Calculated properties

Task: estimate the r2SCAN with spin-orbit coupling result for K₇LaIrTa₇O₂₄ in P1, No. 1.
Answer: spin splitting at the valence edge in r2SCAN 8 meV, spin splitting at the conduction edge in r2SCAN 5 meV and valley splitting of the valence edge in r2SCAN 8 meV

Q: What does r2SCAN with spin-orbit coupling give for K₃Ca₁₂Bi₄Se₃Br₉ in Pm3̄n, No. 223?
A: The spin splitting at the valence edge in r2SCAN is 0.000 meV, the linear coefficient of the valence edge's spin splitting in r2SCAN is 0.00 eV Å, the share of Rashba's pattern in the valence edge's spins in r2SCAN is 0.00 %, the spin splitting at the conduction edge in r2SCAN is 0.000 meV and the linear coefficient of the conduction edge's spin splitting in r2SCAN is 0.00 eV Å.